First-principles data

formula  case  theory  remark  log10 of the forward rate constant in s⁻¹ (200 °C)  log10 of the forward rate constant in s⁻¹ (300 °C)  log10 of the forward rate constant in s⁻¹ (400 °C)  log10 of the reaction probability per collision from the gas (300 °C)
reaction Rh(C2H4)2(acac)* → Rh(C2H4)(acac)* + C2H4* on Rh(111) precovered with 15.9 Zn per nm²  1.57 nm² cell, acac: acetylacetonate  harmonic transition-state theory on r²SCAN+rVV10//rev-vdW-DF2  the same calculation in rev-vdW-DF2 missed its lab check on clean surfaces' barriers; the slab's lower magnetic state isn't used; may be too fast, as any rise to the separated fragments isn't counted  8.4  9.4  10.2  -0.4